First-principles data

With transition-state theory on HSE06-D3(BJ)//r²SCAN+rVV10, we obtain for butanethiol adsorbed on amorphous WO3 with 4.1 OH/nm² (model of the native oxide on W) (1.46 nm² cell) (remark: not checked against measurements; one patch of a glass that a learned potential made) a molecular desorption activation energy from the local Arrhenius slope at 250 °C of 0.89 eV, a decadic logarithm of the molecular desorption rate constant in s⁻¹ at 150 °C of 6.6, a decadic logarithm of the molecular desorption rate constant in s⁻¹ at 250 °C of 8.6, a decadic logarithm of the molecular desorption rate constant in s⁻¹ at 350 °C of 10.0 and a decadic logarithm of the molecular desorption rate constant in s⁻¹ at 450 °C of 11.0.

Calculations on an H on metal at an O vacancy holding one H (charge +1) in amorphous In-Ga-Zn oxide (In:Ga:Zn = 3:1:2) with r2SCAN (remark: such values missed their lab check, which had only other elements; a learned potential made the glass; some sites aren't minima in HSE06; some sites include a lasting rearrangement of the glass) yield a ²H quadrupole coupling e²qQ/h (C_Q), average magnitude over 19 sites of 0.051 MHz, a min abs(C_Q) for ²H over 19 sites of 0.032 MHz, a largest ²H NMR quadrupolar coupling magnitude C_Q in a set of 19 sites of 0.073 MHz, a site-to-site variation in the absolute ²H quadrupole coupling constant C_Q (1σ, 19 sites) of 0.011 MHz, a size of the quadrupole coupling C_Q of ²H (mean over the 4 sites where it's bonded to 2 In) of 0.055 MHz and a size of the quadrupole coupling C_Q of ²H (mean over the 3 sites where it's bonded to 3 In) of 0.042 MHz.

Calculations on the gas-phase ligand exchange Mo(CH2CHCH2)Cp(CO)2 + Zn(C2H5)2 → Mo(C2H5)Cp(CO)2 + Zn(CH2CHCH2)(C2H5) with r²SCAN-D4//ωB97X-D3(BJ) (remark: not checked against measurements) yield a ΔH of reaction at 298 K of 98.0 kJ mol⁻¹.

Calculations on Ba-doped, O-deficient tetragonal ZrO2 (P42/nmc) with Ba on 6.25% of cation sites and compensating vacancies on 3.12% of O sites (clamped to the polar phase's (001) plane at -2% biaxial strain, in its own lowest orientation, one quasi-random Zr30Ba2O62 cell) with r²SCAN+rVV10 (remark: the tetragonal cell is distorted, and is tetragonal only on average) yield a density ρ of 6.099 g cm⁻³ and an effective infrared-active mode frequency of 245 cm^-1.

With r²SCAN + T-matrix and Boltzmann transport, we obtain for B_Ga in indium gallium zinc oxide (#160) (ordered model, charge +2, B relaxed off the site, no free-carrier scattering, averaged over directions) (remark: this method missed its lab check on dopants that give free carriers; the defect's scattering is probably a little low; the real, disordered material conducts heat much less well) a threshold defect concentration (10% decrease in lattice thermal conductivity κ_lat, 300 K) of 1.5e+19 per cm³ and a threshold defect concentration (50% decrease in lattice thermal conductivity κ_lat, 300 K) of 2.6e+20 per cm³.

Calculations on O vacancy near the amorphous Al2O3/amorphous InGaZnO4 interface (6.4 Å into the amorphous InGaZnO4 from interface 1, total charge +2, reaction: H in the O vacancy + H on a nearby anion → the vacancy + H2) with HSE06 (remark: one path at one site in one model; may include a change elsewhere in the stack; not checked against measurements) yield an Ea (forward) of 0.55 eV, a reverse reaction barrier of 0.44 eV and a reaction energy of 0.12 eV.

Calculations on the band of the Si-Ge stretch of GeH3 bonded to Si (mixed with the motion of the slab's own bonds; one mode per cell) at the reacting site after the step GeH4(g) → GeH3* + H* (at two neighbouring top atoms (bare Si and bare Si)) on H-terminated Si(111) (apart from the reaction site) (1.2 nm² cell) with PBEsol (remark: not checked against measurements; the product may have lower forms; less sure, as it couples to atoms that were held; rough, from few k-points) yield an in-plane infrared intensity Ix + Iy per cell of 0.0 km/mol.

Calculations on a Ga atom (bonded to 4 O; 3.38 Å from the defect) at interstitial H (charge +1; as a hydroxyl; nearest metals In at 2.7 Å, In at 2.7 Å, Ga at 2.8 Å, In at 2.8 Å and In at 2.9 Å) in amorphous In-Ga-O with In:Ga = 1:1 with r2SCAN (remark: such values missed their lab check; a learned potential made the glass; includes a lasting rearrangement of the glass) yield a NQCC C_Q for Ga-71 of 26.3 MHz and an EFG asymmetry parameter η of 0.18.

With r2SCAN, we obtain for wurtzite AlN with Zn on 25% of the cation sites and Ti on 25% of the cation sites (stress-free, one quasi-random Al24Zn12Ti12N48 cell, uniform polarization reversal through the layered hexagonal structure) (remark: the same calculation in r2SCAN+rVV10 missed its lab check; real films switch at far lower fields) an Ec (intrinsic, max. path slope, forward) of 17.0 MV/cm and a theoretical intrinsic coercivity from the steepest slope of the polarization-reversal path, backward of 16.2 MV/cm.

Calculations on the reaction Si-N + HF → Si-F + H-N of one molecule with one Si-N bond in Si-rich a-SiN:H with 13 at.% H (Si52N56H16 model) (at one 1.85 Å bond picked for a low transition state, with the attacked Si bonded to 4 N, and the leaving N to 3 Si at angles of 110° and 131° to the bond, in the product) with r²SCAN+rVV10 (remark: the glass is a bond-switching model; the molecule splits at another bond first) yield a net atomic charge on the attacked Si (Bader) of 3.15 e, a leaving N Bader charge of -2.01 e, a Bader charge q of the F from the incoming molecule of -0.89 e and a Bader charge of the transferred hydrogen of 0.48 e.

Calculations on SnCl4 on the hydroxylated (-111) facet of monoclinic-phase ZrO2 bearing 4.5 bridging OH nm⁻² (coverage 0.75 per nm², intact) with ωB97M-V//r²SCAN+rVV10 (remark: not checked against measurements; a bond of the surface opens) yield an adsorption energy E_ads (negative = exothermic) of -2.78 eV.

With ωB97M-V//ωB97X-D3(BJ), we obtain for H atom loss from gaseous H2NCH2CH2NH2 to form NH2CHCH2NH2 (parent molecule: ethylenediamine) (remark: not checked against measurements) an energy required to break the bond at T = 0 K of 3.81 eV.

With optB88-vdW//rev-vdW-DF2, we obtain for CHCHCHCH(CH)O* → CHCHCHCH(C)O* + H* on Mo(111) (remark: the same calculation in rev-vdW-DF2 missed its lab check) an intrinsic activation energy of the surface step, from the adsorbed reactant of 0.24 eV.

With ωB97M-V//ωB97X-D3(BJ), we obtain for gaseous ZrI2 (name: zirconium diiodide) (remark: not checked against measurements; a ground state's spin is unsure) an electron affinity (adiabatic) of 1.75 eV.

Calculations on the reaction cyclo[C(C(C)(CH2))CHCHCCHCH]* → cyclo[C(C(C)(CH))CHCHCCHCH]* + H* on Ru(10-11) with harmonic transition-state theory on rev-vdW-DF2 (remark: this method missed its lab check on barriers) yield a lg(k_fwd/s⁻¹) at 200 °C of 6.1, a lg(k_fwd/s⁻¹) at 300 °C of 7.4, a lg(k_fwd/s⁻¹) at 400 °C of 8.3 and a common logarithm of the rate constant of the back reaction in s⁻¹ per site, at 300 °C and unit coverages of 5.9.

With binary-encounter-Bethe (BEB) theory on Hartree-Fock orbitals with an ωB97M-V threshold, we obtain for gaseous ZnMe2(NHMe2) (name: (dimethylamine)dimethylzinc) (remark: not checked against measurements) a Maxwellian electron-impact ionization rate coefficient at Te = 2 eV of 4.8e-16 m³/s, a Maxwellian electron-impact ionization rate coefficient at Te = 3 eV of 3.5e-15 m³/s, a Maxwellian electron-impact ionization rate coefficient at Te = 5 eV of 2.2e-14 m³/s and a Maxwellian electron-impact ionization rate coefficient at Te = 10 eV of 1.1e-13 m³/s.

Calculations on the fragmentation of an isolated Sn(SiCl3)Cl3 molecule into SnCl3⁻ and SiCl3 upon electron attachment with B2GP-PLYP-D3(BJ)//ωB97X-D3(BJ) (remark: not checked against measurements) yield a thermodynamic threshold energy at 0 K of -1.47 eV.

With r2SCAN, we obtain for an O atom (bonded to 4 Zn; 2.84 Å from the defect) at an O vacancy holding two H (charge 0; as two H on metals; the missing O was bonded to 1 In and 3 Zn; nearest metals Zn at 1.9 Å, Zn at 2.1 Å, Zn at 2.2 Å, In at 2.3 Å and Zn at 3.0 Å) in amorphous In-Zn oxide (In:Zn = 1:3) (remark: such values missed their lab check; a learned potential made the glass) a ¹⁷O C_Q of 2.26 MHz and an EFG asymmetry parameter η of 0.41.

With DD-PBE0, we obtain for an O vacancy holding one H in amorphous Ga-Zn oxide (Ga:Zn = 2:1) (remark: a learned potential made the glass; not checked against measurements) a σ_sites of the minimum single-hop barrier for H moving from a metal to a hydroxyl, q = +1 of 0.34 eV and a standard deviation over sites of the lowest single-hop migration barrier for H moving between metal atoms, charge state +1 of 0.66 eV.

Calculations on gaseous IrMeCl (name: chloro(methyl)iridium) with ωB97M-V//ωB97X-D3(BJ) (remark: not checked against measurements; unsure, as CCSD(T) disagrees; includes a large, rough spin-orbit shift; a ground state's spin is unsure) yield an adiabatic electron affinity (anion optimises to a rearranged structure) of 2.24 eV.

With optB88-vdW on rev-vdW-DF2 geometries, we obtain for an ordered monolayer of the thiol C8H18S (R-SH → RS* + ½ H2, R = octyl) on (110) face of bare tungsten (remark: not checked against measurements; a small difference, which magnifies errors) a differential reaction energy per molecule from 3.54 to 4.04 molecules/nm² (negative = favorable) of -3.4 eV and a differential reaction energy per molecule from 4.04 to 4.72 molecules/nm² (negative = favorable) of -3.0 eV.

Calculations on a full inhibitor layer of trimethoxy(propyl)silane (bound by Si(nPr)(OMe)3 → SiC5H13O2* + CH3O*) on bare C54-TiSi2(001) (1.57 nm² cell, 1.3 molecules per nm²) with r²SCAN+rVV10 (remark: this method missed its lab check on layers' densities and losses; sensitive to the site; the slab has a lower form) yield a layer-averaged reaction energy per molecule of -2.67 eV and a reaction energy for refilling the vacancy left by the most weakly bound molecule of -2.70 eV.

Calculations on interstitial H near the interface of amorphous HfO2 on amorphous In3GaZn2O8 (3.0 Å into the amorphous In3GaZn2O8 from interface 1, bonded to 1 O at charge +1, bonded to 1 Ga + 1 In at charge -1) with HSE06 (remark: one site in one model; one charge is only metastable; this method missed its lab check) yield a Fermi level above the amorphous In3GaZn2O8 VBM at which charge states +1 and 0 have equal formation energy of 5.23 eV, a (+1/0) charge transition level below the CBM of amorphous In3GaZn2O8 of -2.97 eV, a Fermi level above the amorphous HfO2 VBM at which charge states +1 and 0 have equal formation energy of 5.53 eV, a (+1/0) charge transition level below the CBM of amorphous HfO2 of 0.03 eV, a Fermi level above the amorphous In3GaZn2O8 VBM at which charge states +1 and -1 have equal formation energy of 3.33 eV and a (+1/-1) charge transition level below the CBM of amorphous In3GaZn2O8 of -1.06 eV.

With PBEsol + Boltzmann transport with a constant mean free path, we obtain for CdPd2Ca2 (#71) (r2SCAN structure, axes a < b < c) (remark: the same calculation in r2SCAN missed its lab check) an apparent carrier conc. n_Hall at 295 K (from magnitude of avg. RH) of 31.0 ×10²² cm⁻³ and a carrier Hall mobility normalised to a mean free path of 1 nm at 295 K of 0.142 cm² V⁻¹ s⁻¹.

Calculations on the reaction [MgF(H2O)5]⁺(aq) ⇌ [MgF(OH)(H2O)4](aq) + H⁺(aq) with r²SCAN-D4/SMD//B3LYP-D4 with 12 explicit outer waters (remark: the same calculation in ωB97M-V/SMD missed its lab check; the method's mean absolute error on like measurements is 2.6 log units) yield a pK_a at 25 °C of 7.2.

With PBE0-D3(BJ)//ωB97X-D3(BJ), we obtain for gaseous TiCl(NH3)⁻ (triplet, anion of: amminechlorotitanium) (remark: the singlet is spin-contaminated, so the true gap is probably about twice this) an Eel(S = 0) − Eel(S = 1) of 0.51 eV.

Calculations on Si_i in ordered Hf0.5Zr0.5O2 (#65) with G0W0 from r²SCAN + r²SCAN relaxation energies (remark: a lower state may be missing; the host's gap may be too narrow; not converged with the cell's size; not checked against measurements) yield an E(2−/4−) - E_VBM of 4.82 eV.

Calculations on gaseous Nb(NtBu)H3 with PBE0-D3(BJ) yield a Nb-N bond length (central atom to ligand) of 1.713 Å, a Nb-H bond length (central atom to ligand) of 1.780 Å, an intrinsic atomic orbital (IAO) charge of the central Nb atom of 1.02 e and an atoms-in-molecules (AIM) charge of the central Nb atom of 2.06 e.

With HSE06, we obtain for a Si_Hf-V_O pair in monoclinic hafnium oxide (#14) (charge -1, spin 1/2, on the O site with 3 Hf at a mean 2.08 Å, about C1 symmetry, nucleus: O with 3 Hf at 2.04 to 2.14 Å, 2.88 Å from the atom with the most spin) a ¹⁷O isotropic hyperfine coupling constant of -15.8 MHz, a uniaxial hyperfine constant b of the oxygen-17 nucleus (A∥ = a + 2b) of -1.53 MHz, an eQV_zz/h at the ¹⁷O nucleus of -0.85 MHz, an EFG asymmetry parameter η of 0.76, a site spin magnetisation (Voronoi-cell integration) of 0.023 electrons and a Ns↑ − Ns↓ in the atom's PAW sphere of 0.002 electrons.

With LDA, we obtain for La-doped, O-deficient tetragonal Hf0.5Zr0.5O2 (P42/nmc) with La on 6.25% of cation sites and compensating vacancies on 1.56% of O sites (clamped to the polar phase's (001) plane at -3% biaxial strain, in its own lowest orientation, one quasi-random Hf15Zr15La2O63 cell) (remark: the same calculation in r2SCAN+rVV10 missed its lab check; the tetragonal cell is distorted, and is tetragonal only on average; functionals disagree widely) a tr(ε^S)/3 (static, relative) of 34.5, a static εr normal to the film (constant strain, C4 axis along the film normal) of 21.7, a lowest principal low-frequency permittivity at constant strain, electronic plus ionic of 21.7, an intermediate principal static κ at fixed strain of 35.3 and a largest principal static dielectric constant at fixed strain of 46.5.

With r²SCAN+rVV10, we obtain for SbMe3 adsorbed on hydroxylated α-Al2O3(0001), with 15.3 bridging OH per nm² (coverage 0.73 per nm², intact) a total Bader charge summed over the adsorbate atoms, net of nuclear charge of 0.04 e and an adsorption-induced vacuum level shift of 0.15 eV.

With r2SCAN, we obtain for an O atom (bonded to 1 In, 1 Ga and 1 Zn; 2.75 Å from the defect) at an O vacancy holding two H (charge +2; as one H on metal and a hydroxyl; the missing O was bonded to 2 Ga and 1 Zn; nearest metals Ga at 1.8 Å, Ga at 1.9 Å, Zn at 2.1 Å, Ga at 2.5 Å and Ga at 3.7 Å) in amorphous In-Ga-Zn-O (In:Ga:Zn = 2:1:1) (remark: not checked against measurements; a learned potential made the glass; without the cell's charged background, about 0.2 eV higher per unit of positive charge; with the core hole its sign may differ) an initial-state O 1s binding energy relative to the average for oxygen in the defect-free film of 0.01 eV and a ΔEB(O 1s, initial state) with respect to the same site in the defect-free cell of 0.04 eV.